Computed values

ωB97M-V/SMD//B3LYP-D4 run on aqueous cleavage of the Si-Cl bond of Si(OSiH3)3-Cl (a cluster model of SiO2 with leftover Cl) by water (helped by HF), microsolvated by 3 extra waters, 1 mol/L etchant, associative route (remark: this method missed its lab check) finished: ΔG(separated reactants → reactant complex) at 25 °C = 34.8 kJ mol⁻¹, Gibbs free energy of the first transition state (Si-O bond formation) relative to the separated reactants at 25 °C = 54.1 kJ mol⁻¹, ΔG(INT) vs. separated reactants (adduct, 25 °C) = 49.1 kJ mol⁻¹, relative Gibbs energy of the post-reaction complex (25 °C, separated reactants as zero) = 1.1 kJ mol⁻¹
HSE06 hybrid DFT run on P_In near the HfO2/In-terminated InP(001) interface, 3.6 Å into the InP from interface 1, the upper cation-terminated (001) face of InP against HfO2, at a site bonded to 4 P, Fermi level at the VBM of InP, against black P and tetragonal In (remark: one site in one model; includes a wider rearrangement of the stack; its depth differs with its charge; a hybrid's energy for a metal is a doubtful reference; not checked against measurements) finished: E_form(q = +2) = 0.28 eV, E_form(q = +1) = 1.49 eV
r²SCAN with semicore states run on low-density a-InGaZnO4 model with ρ = 4.75 g·cm⁻³, O atom (bonded to 2 Ga and 1 Zn at 1.83 to 2.07 Å), sample 5, generated by quenching, no defect introduced (remark: such values missed their lab check; a learned potential made the glass; the sign means little, as η is near 1) finished: oxygen-17 quadrupolar coupling C_Q = -5.23 MHz
r²SCAN+rVV10 run on one aluminum atom on an unsupported 1H-phase WSe2 monolayer with one selenium vacancy on the upper side, adsorbed from above finished: Bader charge of Al = 0.92 e, m_Hirshfeld(Al) = 0.88 μ_B, net spin moment = 3 μ_B, minimum Al–W separation = 2.72 Å
ωB97M-V/C-PCM//B3LYP-D4 with no outer waters and a literature proton hydration energy run on solution-phase ionization [Si(C2H4NO2)(OH)4]⁻ + H2O ⇄ [Si(C2H4NO2)(OH)5]²⁻ + H⁺ (solvent: water), ligand, in any protonation state: glycinate (remark: the same calculation in ωB97M-V/SMD missed its lab check) finished: ionisation constant pKa at 25 °C = 25.7
r2SCAN meta-GGA run on amorphous oxide of In and Zn in the atomic ratio 1:1, In atom (bonded to 5 O; to 4 O without the defect; 2.70 Å from the defect) at interstitial H (charge +1; as a hydroxyl; nearest metals Zn at 2.3 Å, Zn at 2.5 Å, In at 2.7 Å, Zn at 2.7 Å and In at 2.9 Å) (remark: such values missed their lab check, which had only other elements; a learned potential made the glass; includes a lasting rearrangement of the glass; the sign means little, as η is near 1) finished: C_Q (e²qQ/h) of ¹¹⁵In = -126 MHz, asymmetry parameter η of the electric field gradient tensor = 0.96
r²SCAN+rVV10 run on clean Cu(111) surface, reaction MoOCl4 → MoOCl3* + Cl*, lateral cell area: 0.88 nm² finished: d_TS(Mo–Cl) of the bond cleaved in the reaction = 2.92 Å, lower bound on the magnitude of the imaginary vibrational frequency at the transition state = 119 1/cm, zero-point energy of the transition state less that of the separated reactants = -0.02 eV
PBE0-D3(BJ)/SMD//B3LYP-D4 run on Si-N bond-breaking reaction in wet etching of silicon nitride (modeled as a Si(NH2)2F-NHSiH3 cluster) by aqueous HF2⁻ with NH4⁺, with 3 extra water molecules treated explicitly, 1 mol L⁻¹ preassembled etchant, via an associative pathway (remark: this method missed its lab check) finished: Gibbs free energy of the third intermediate (adduct) relative to the separated reactants at 25 °C = -63.2 kJ mol⁻¹, G_rel of the 4th TS (H transfer, 25 °C, zero at separated reactants) = -17.6 kJ mol⁻¹, ΔG of adduct intermediate IM4 with respect to the separate reactants at 25 °C = -21.8 kJ mol⁻¹, ΔG‡ of TS5 measured from the separated reactants (H-transfer step, 25 °C) = -17.9 kJ mol⁻¹, relative Gibbs energy of intermediate 5 (adduct, 25 °C, separated reactants = 0) = -32.1 kJ mol⁻¹, ΔG‡ of the Si-N bond-breaking transition state TS6 with respect to the separated reactants at 25 °C = -6.7 kJ mol⁻¹